| Crystal | Case | Functional | Remark | s contribution to the local spin moment in the PAW sphere [electrons] | n_p↑ − n_p↓ within the atomic PAW sphere [electrons] | n_d↑ − n_d↓ in the atom's PAW sphere [electrons] |
|---|---|---|---|---|---|---|
| In-Ga-Zn oxide (amorphous, 5:1:6 metal atomic ratio) | In atom (neighbours O at 2.07, 2.15, 2.19, 2.19, 2.20 and 2.48 Å; nearest metal Zn at 2.91 Å; 5.59 Å from the defect) at an O vacancy with one H 2.7 Å away (charge 0; as H on metal; the missing O was bonded to 2 In and 2 Zn; the metals nearest to the vacant site are In at 2.0 Å, Zn at 2.0 Å, In at 2.2 Å, Zn at 2.7 Å and Ga at 3.6 Å) | HSE06 on r2SCAN geometries | a learned potential made the glass; this form is never the stable one in HSE06 | 0.002 | 0.002 | 0.001 |
| low-density non-crystalline InGaZnO4 (mass density 5.53 g/cm³) | Ga atom (neighbours O at 1.83, 1.84 and 1.86 Å; H at 1.66 Å; nearest metal In at 3.02 Å; 1.66 Å from the defect) at an O vacancy holding one H (charge 0; as H on metal; the missing O was bonded to 2 In, 1 Ga and 1 Zn; nearest metals Ga at 1.8 Å, In at 2.0 Å, In at 2.5 Å, Zn at 2.6 Å and In at 3.2 Å) | r2SCAN | a learned potential made the glass; this form is never the stable one in HSE06 | 0.010 | 0.018 | 0.005 |
| amorphous In-Ga-Zn oxide (In:Ga:Zn = 1:2:1) | Ga atom (neighbours O at 1.83, 1.84 and 1.89 Å; H at 1.63 Å; nearest metal In at 2.94 Å; 1.63 Å from the defect) at an O vacancy holding one H (charge 0; as H on metal; the missing O was bonded to 2 In and 1 Ga; nearest metals Ga at 2.0 Å, In at 2.1 Å, In at 2.2 Å, In at 3.2 Å and Zn at 3.3 Å) | r2SCAN | a learned potential made the glass; it may ionize in a larger cell; this form is never the stable one in HSE06 | 0.021 | 0.030 | 0.004 |
| In-Ga-Zn oxide (amorphous, 1:4:1 metal atomic ratio) | Zn atom (neighbours O at 1.90, 1.95, 1.97 and 2.16 Å; nearest metal Ga at 2.71 Å; 4.21 Å from the defect) at an O vacancy holding one H (charge 0; as H on metal; the missing O was bonded to 3 Ga and 1 Zn; nearest metals Ga at 1.7 Å, Ga at 1.9 Å, Ga at 2.5 Å, Zn at 2.7 Å and Ga at 3.6 Å) | r2SCAN | a learned potential made the glass; it may ionize in a larger cell; this form is never the stable one in HSE06 | 0.003 | 0.006 | 0.012 |